Calculated properties

- non-crystalline In–Ga–Zn oxide with [In]:[Ga]:[Zn] = 2:1:1, O atom (bonded to 3 In and 1 Zn; 2.33 Å from the defect) at an O vacancy (charge +2; the missing O was bonded to 3 In and 1 Ga; nearest metals In at 2.2 Å, In at 2.3 Å, Ga at 2.4 Å, In at 2.5 Å and In at 3.3 Å): HSE06 on r2SCAN geometries (remark: such values missed their lab check; a learned potential made the glass) ¹⁷O C_Q -3.30 MHz
- clean α-Al<sub>2</sub>O<sub>3</sub>(1-102) slab, surface Al atom (bonded to 5 O, and to Cl of the adsorbate; 0.2 Å below the adsorbate-free surface's top heavy atom; one of 2 alike) beside intact adsorbed HfCl4, θ = 0.82 nm⁻²: r2SCAN ΔSCF on r2SCAN+rVV10 geometries (remark: its lab check passed, but had no case like this; its calibration, in a metal, may not carry over) E<sub>B</sub>(Al 2p3/2) (adsorbate-free surface E<sub>vac</sub> = 0, calibrated to one experimental line) 79.23 eV
- monoclinic gallium sesquioxide, substitutional Mg impurity at the Ga site paired with a substitutional Si impurity at the Ga site, charge +1, spin 1/2, on the Ga site with 4 O at a mean 1.84 Å and the Ga site with 6 O at a mean 2.00 Å, about C1 symmetry, nucleus: Ga with 4 O at 1.82 to 1.86 Å, 3.27 Å from the atom with the most spin: r2SCAN on HSE06 geometries (remark: the isotropic part lacks core polarization; in a test radical the isotropic part was over 25% off the all-electron value) Fermi contact term for ⁶⁹Ga -7.46 MHz, anisotropic part (A∥ − a<sub>iso</sub>)/2 of the ⁶⁹Ga hyperfine interaction 0.38 MHz
- Os [P63/mmc], Ga migration by the vacancy mechanism, on Os's site, paired with a vacancy of Os: RPBE on r2SCAN geometries (remark: not checked against measurements) migration energy in the (001) plane 2.90 eV, upper bound on the 3D migration barrier 2.98 eV, highest transition-state energy among the impurity hops, referenced to the ground-state impurity–vacancy complex 0.53 eV, binding energy of the solute–vacancy pair (positive values mean binding) 0.53 eV
- NH2 on Te's site in free-standing monolayer 2H-MoTe2: r2SCAN+rVV10 (remark: a lower bound, as the guest's own compounds aren't counted; not checked against measurements) neutral-defect formation energy (molybdenum-rich, N from gaseous N<sub>2</sub>, H from gaseous H<sub>2</sub>) 0.07 eV, neutral-defect formation energy (tellurium-rich, N from gaseous N<sub>2</sub>, H from gaseous H<sub>2</sub>) 0.41 eV
- bixbyite In2O3 [Ia-3], Ir on In's site, charge +1, spin 1/2, on the In site with 6 O at a mean 2.18 Å, about Ci symmetry, nucleus: In with 6 O at 2.13 to 2.26 Å, 3.35 Å from the atom with the most spin, mean of 2 alike: HSE06 (remark: the isotropic part lacks core polarization) principal ¹¹⁵In hyperfine coupling constant of smallest magnitude -18.9 MHz, intermediate-magnitude principal value of the ¹¹⁵In hyperfine tensor -19.6 MHz, ¹¹⁵In hyperfine A-tensor eigenvalue with the largest absolute value -20.1 MHz
- β-carborundum, substitutional Co impurity at the Si site, 3C polytype, charge 0, spin 1/2, about Cs symmetry, nucleus: C with 3 Si at 1.85 to 1.86 Å and 1 Co at 1.94 Å, 1.94 Å from the atom with the most spin: PBEsol on HSE06 geometries (remark: another electronic state than HSE06's) A<sub>iso</sub>(¹³C) 13.0 MHz, dipolar ¹³C hyperfine coupling constant T (A∥ = a<sub>iso</sub> + 2T) 13.0 MHz, atomic spin population (Voronoi partitioning) 0.129 electrons
- amorphous indium zinc oxide with an atomic In:Zn ratio of 1:3, O atom (bonded to 2 In and 2 Zn; to 3 In and 2 Zn without the defect; 3.26 Å from the defect) at an O vacancy (charge +2; the missing O was bonded to 1 In and 3 Zn; nearest metals Zn at 2.3 Å, In at 2.3 Å, Zn at 2.6 Å, Zn at 2.7 Å and Zn at 2.7 Å): HSE06 on r2SCAN geometries (remark: such values missed their lab check; a learned potential made the glass) ¹⁷O C_Q 0.98 MHz
- amorphous In-Ga-Zn oxide (In:Ga:Zn = 10:1:1), In atom (bonded to 6 O; 3.47 Å from the defect) at an O vacancy with one H 3.6 Å away (charge -1; as H on metal; the missing O was bonded to 3 In and 1 Zn; the metals nearest to the vacant site are In at 1.7 Å, In at 2.0 Å, In at 2.3 Å, In at 3.5 Å and In at 3.9 Å): r2SCAN (remark: such values missed their lab check, which had only other elements; a learned potential made the glass; it may ionize in a larger cell; metals trap two of the electrons, and in HSE06 such forms are almost never as stable as charge +1; the sign means little, as η is near 1) ¹¹⁵In quadrupole coupling C_Q (eQV_zz/h) 232 MHz, η<sub>Q</sub> 0.96
- the reaction Ti(N(CH3)2)3(Cp)* → Ti(CH3NCH2)(N(CH3)2)2(Cp)* + H* on Si-terminated C54-TiSi2(111) precovered with 13.2 H per nm², 1.82 nm² cell: RPBE//rev-vdW-DF2 (remark: the surface itself rearranges; the layer rearranges into a lower form than its reference; the layer has a lower arrangement that the search missed; counts from the reactant's rearranged layer; the top may be too high, as its layer is in a higher form than the reactant's; the search may have missed a lower arrangement of the layer; may include a further rebuilding of the surface; no saddle, and the path may rise further; the reactant is unbound in this method, so this means little) proposed-path barrier height above the adsorbed initial state 1.47 eV
- monoclinic hafnium(IV) oxide, substitutional Ca impurity at the Hf site paired with a Li interstitial, most stable configuration of each charge state: HSE06 (remark: not checked against measurements) lowest principal value of the force dipole tensor at defect charge q = -1, Fermi level at the top of the valence band (positive when it dilates the crystal) 5.6 eV, P<sub>2</sub> (principal elastic dipole components ordered P<sub>1</sub> ≤ P<sub>2</sub> ≤ P<sub>3</sub>, positive = expansive), q = -1, E<sub>F</sub> = E<sub>VBM</sub> 9.5 eV, most positive principal value of the elastic dipole tensor for charge state -1, Fermi level pinned at the VBM (positive for an expansive defect) 17.4 eV
- wurtzite AlN [P63mc], Zr on Al's site next to a vacancy of Al, charge -1, spin 1/2, about C1 symmetry, nucleus: Al with 4 N at 1.87 to 1.89 Å, 1.87 Å from the atom with the most spin: PBEsol on HSE06 geometries (remark: the sign means little, as η is near 1) ²⁷Al C<sub>Q</sub> -3.55 MHz
- (101) face of α-cristobalite (SiO<sub>2</sub>) bearing 4.9 single silanols (≡Si–OH) per square nanometre, reaction O-SiH2(NHtBu)* + O → O-SiH(NHtBu)* + OH (hydrogen abstraction by a radical; following O-H* + SiH2(NHtBu)2 → O-SiH2(NHtBu)* + tBuNH2; the grafted Si is bonded to one O of the surface), lateral cell size 1.63 nm²: HSE06-D3(BJ)//r2SCAN+rVV10 (remark: not checked against measurements; no saddle was found) overall barrier E<sub>b</sub> (biggest climb from any state to a downstream state, up to and including desorption) 0.16 eV
- •Ge≡Ge3 defect near the GeO<sub>2</sub>/Ge(111) interface, 0.9 Å into the Ge from interface 2, total charge 0, reaction: Ge• + H2 → Ge-H + H: HISS (remark: one path at one site in one model; the released atom ends up bonded, not free; not checked against measurements) forward activation energy 1.39 eV, back-reaction barrier, E<sub>b</sub>,rev 0.77 eV, ΔE = E<sub>final</sub> − E<sub>initial</sub> 0.62 eV
- amorphous In-Ga-Zn oxide (In:Ga:Zn = 2:1:2), In atom (bonded to 5 O; to 6 O without the defect; 2.62 Å from the defect) at an O vacancy (charge 0; the missing O was bonded to 3 In and 1 Zn; nearest metals In at 1.7 Å, Zn at 1.8 Å, In at 2.1 Å, In at 2.6 Å and Zn at 3.5 Å): r2SCAN (remark: such values missed their lab check, which had only other elements; a learned potential made the glass) ¹¹⁵In quadrupole coupling C_Q (eQV_zz/h) 175 MHz, η<sub>Q</sub> 0.42
- zinc-blende SiGe [F-43m], Ir on Si's site, an ordered alloy, net spin 1 μB at charge 0 and 0 μB at charge -1: HISS (remark: the same atoms are lower as another defect; the spin is unsure; this method missed its lab check) (0/-) CTL above the VBM 1.00 eV, (0/-) CTL below the CBM 0.35 eV
- third transition state in the aqueous cleavage of the Si-Ge bond of Si(OH)-Ge at a corner of a ten-atom cage cut from silicon and capped with H, as on a (111) face, with Si elsewhere (a cluster model of SiGe) by F⁻, 3 further explicit waters, etchant at 1 mol/L, associative path; at this point: H transfer: B3LYP-D4/C-PCM Si(central)–Ge(leaving) bond length 4.111 angstrom, abs(ν<sub>imag</sub>) 1440 1/cm
- gaseous CCl4, name: carbon tetrachloride: binary-encounter-Bethe (BEB) theory on G0W0 levels//ωB97X-D3(BJ) (remark: this method missed its lab check) peak total electron-impact ionisation cross-section 15.0 Å²
- zinc-blende gallium monophosphide, substitutional N impurity at the P site paired with a vacancy on the Ga sublattice, charge -1, spin 1, about C3v symmetry, nucleus: P with 4 Ga at 2.36 to 2.39 Å, 3.93 Å from the atom with the most spin, mean of 6 alike: r2SCAN on HSE06 geometries atomic spin population (Voronoi partitioning) 0.041 electrons
- interstitial H in amorphous In-Si oxide (In:Si = 5:1), 155-atom sample no. 6, Fermi level at the conduction band minimum, against ½H2: HISS (remark: a learned potential made the glass; the activation energy is too high, to judge by measurements on In-Ga-Zn oxides) sum of the lowest formation energy and the long-range migration barrier, charge +1 0.52 eV
- oxygen as an impurity at the asymmetrical 52.2° (3 -4 0)//(2 -11 10) boundary (Σ = 75) in NiAl with the CsCl structure, lowest arrangement found, 3.25 solute atoms per nm²: PBEsol (remark: not checked against measurements; counted from an added atom in the bulk, though it's lower there on a host's site; a lower structure may exist; may depend on the cell's size) segregation energy from an interstitial site in bulk NiAl (negative if bound) (mean per solute atom) -2.48 eV
- bare buckled-dimer Si(100)-p(2×2) surface, band of the Si-N stretch of N bonded to two C, Hf and Si (one mode per cell) at the reacting site after the step HfCp(NMe2)3 → Hf(C5H5)(NMe2)2* + NMe2*, A<sub>cell</sub> = 1.2 nm²: rev-vdW-DF2 (remark: not checked against measurements; the product may have lower forms) IR intensity per cell from the dynamic dipole normal to the surface 2.7 km/mol
- the reaction Mo(CH2CHCHCH2)3* → Mo(CH2CHCHCH2)2(CH2CHCHCH)* + H* on Mo(110) precovered with 11.4 O per nm², 1.75 nm² cell: harmonic transition-state theory on rev-vdW-DF2 (remark: this method missed its lab check on clean surfaces' barriers; the layer has a lower arrangement that the search missed; a lower path may have been missed; any barrier to entering the layer is left out; may be too fast, as any rise to the separated fragments isn't counted) base-10 logarithm of the reaction probability per incident gas molecule at 300 °C, if not blocked by the layer 0.0
- amorphous HfO2 on monolayer WSe2, O dangling bond (backed by two Hf) with Cl in place of the O (charge 0; 0.9 Å into the amorphous HfO2 from the interface; nearest its centre are Cl at 0.0 Å, Hf at 2.5 Å and Hf at 2.6 Å) in a stack: PBEsol on HSE06+D3(BJ) geometries (remark: atoms' shifts narrowly missed their lab check; one small model of the interface) initial-state shift in the 3d binding energy of one selenium atom caused by the defect centered 3.3 Å away -0.04 eV, initial-state shift in the 1s binding energy of one oxygen atom caused by the defect centered 3.3 Å away -0.01 eV, initial-state shift in the 3d binding energy of one selenium atom caused by the defect centered 3.5 Å away -0.05 eV, average initial-state O 1s BE shift due to the defect for 2 atoms 3.6 Å from its center 0.02 eV, initial-state shift in the 1s binding energy of one oxygen atom caused by the defect centered 3.7 Å away 0.01 eV, initial-state shift in the 1s binding energy of one oxygen atom caused by the defect centered 3.8 Å away 0.04 eV
- amorphous In-Ga-Zn oxide (In:Ga:Zn = 1:4:1), O atom (bonded to 1 In and 2 Ga; 3.78 Å from the defect) at an O vacancy (charge 0; the missing O was bonded to 3 Ga; nearest metals Ga at 1.5 Å, Ga at 1.6 Å, Ga at 2.6 Å, Ga at 3.5 Å and Zn at 3.5 Å): LAK on r2SCAN geometries (remark: such values missed their lab check; a learned potential made the glass) ¹⁷O C_Q 4.55 MHz
- bond scission of adsorbed Al(CH<sub>2</sub>CHCH<sub>2</sub>)I<sub>2</sub> that gives AlI<sub>2</sub>* and CH<sub>2</sub>CHCH<sub>2</sub>* on the Al-terminated (10-11) surface of Ni<sub>2</sub>Al<sub>3</sub>: RPBE//rev-vdW-DF2 (remark: the barrier may be too low, as DFT didn't follow the whole path) energy barrier for the surface reaction from the adsorbed initial state 0.73 eV, transition-state energy referenced to the vapor-phase reactant -1.25 eV
- reaction CuI* + Al* → AlI* + Cu* on Cu(111): optB88-vdW//rev-vdW-DF2 (remark: the same calculation in rev-vdW-DF2 missed its lab check; the saddle is only one stage's, and another may be higher; a lower minimum lies just before the saddle; DFT didn't follow the whole path; the top lies below the separated reactants or products) activation barrier with respect to the separately adsorbed reactants -0.15 eV
- HfZrO4 [Pc], La on Hf's site next to N on O's site, polar orthorhombic phase, Hf and Zr in alternate (001) planes, charge +1, spin 1/2, on the O site with 2 Hf and 2 Zr at a mean 2.19 Å, about C1 symmetry, nucleus: Hf with 6 O at 1.97 to 2.27 Å and 1 N at 2.15 Å, 2.15 Å from the atom with the most spin: HSE06 (remark: this charge is never the stable one) atomic spin population (Voronoi partitioning) -0.006 electrons, site-projected net spin of p character (PAW sphere) -0.001 electrons, d contribution to the site's PAW-sphere spin magnetisation -0.007 electrons
- InP [F-43m], recoiling P atom, bonded to 4 In, 144-atom cell at 0 K, kicked about 3° off [111], 68° from pointing at a bonded neighbour, on a line that passes 2.2 Å from the In atom 4.4 Å ahead, one trajectory after a recoil of 9.09 eV: HSE06 on r2SCAN geometries (remark: not checked against measurements) excess energy of the relaxed damaged cell over the undamaged cell 5.46 eV
- the reaction CoCl2* → CoCl* + Cl* on Si-terminated CoSi2(111) precovered with 6.3 I per nm², 1.12 nm² cell: rev-vdW-DF2 (remark: this method missed its lab check on clean surfaces' barriers; the layer has a lower arrangement that the search missed; the saddle has no imaginary mode on a rigid slab; counts from the reactant's rearranged layer; the top may be too high, as its layer is in a higher form than the reactant's) E<sub>a</sub> of the reverse step, with the products adsorbed apart as the reference 1.39 eV, transition-state energy referenced to the vapor-phase reactant -1.84 eV, transition-state destabilisation relative to the clean surface, both energies referenced to the gas (positive = less stable) 1.47 eV
- aqueous reaction Si(NH<sub>2</sub>)<sub>2</sub>(OH)-NHSiH<sub>3</sub> + HF<sub>2</sub>⁻ (Si–N scission, SiN_x cluster model), 2 additional explicit H₂O, etchant at 1 mol L⁻¹, alternative pathway (associative) rather than the lowest found: r2SCAN-D4/SMD//B3LYP-D4 (remark: this method missed its lab check; ωB97M-V's Si-N barriers are far below those from measured etch rates) Gibbs free energy barrier at 25 °C (largest rise from the reactants or any preceding minimum) 77.5 kJ/mol
- amorphous gallium zinc oxide with an atomic Ga:Zn ratio of 2:1, O atom (bonded to 1 Ga and 2 Zn; 2.96 Å from the defect) at interstitial H (charge -1; as a hydroxyl; nearest metals Ga at 2.4 Å, Zn at 2.5 Å, Ga at 2.7 Å, Zn at 2.8 Å and Ga at 2.9 Å): r2SCAN (remark: such values missed their lab check; a learned potential made the glass; metals trap two of the electrons; includes a lasting rearrangement of the glass) ¹⁷O C_Q 5.49 MHz, η<sub>Q</sub> 0.16